Task: estimate the r2SCAN result for HgAl4 [P-3, #147].
Answer: ΔEf 0.05 eV atom⁻¹

Task: estimate the r2SCAN result for GdLuO3 [Pnma, #62].
Answer: ΔEf -3.75 eV atom⁻¹

Q: What does r2SCAN give for BaPbAlTaO6 [F-43m, #216]?
A: The shear modulus G is 104 GPa and the modulus of elasticity is 263 GPa.

Task: estimate the GW (G0W0@r2SCAN) result for NaBaB5O9 [P21/c].
Answer: computed energy band gap 8.20 eV

Q: What does r2SCAN give for Sr5La3Ru4Ta4O24 [P1, #1]?
A: The ΔEf is -2.84 eV atom⁻¹.

Task: estimate the r2SCAN result for CaSmHf3N5 [R3m, #160].
Answer: theoretical density 10.22 g/cc, decomposition energy ΔEd (compound minus competing phases) 50 meV atom⁻¹ and DOS at EF 0.22 per eV per atom

Task: estimate the r2SCAN result for ZrTaTc2 [Fm-3m, #225].
Answer: magnetic moment per atom 0.00 Bohr magnetons per atom

Q: What does HSEsol give for Ba2ZnO2Te [P4/mmm, #123]?
A: The magnetic moment per atom is 0.00 Bohr magnetons per atom.

Q: What does r2SCAN+rVV10 give for CuBe2AlTe4 [Pmn2_1, #31]?
A: The computed energy band gap is 1.71 eV.

Q: What does PBEsol give for MgPt3In5Te [Fmm2, #42]?
A: The shear modulus G is 37 GPa and the modulus of elasticity is 99 GPa.

Q: What does r2SCAN give for LaPd4Al [P4/mmm, #123]?
A: The bulk elastic modulus is 128 GPa.

Q: What does r2SCAN+rVV10 give for the (001) surface of Cs4Li2MgHfAs4 [I-42m, #121]?
A: The ionization potential (semilocal DFT) is 1.48 eV and the E_vac − E_CBM (semilocal DFT) is 0.16 eV.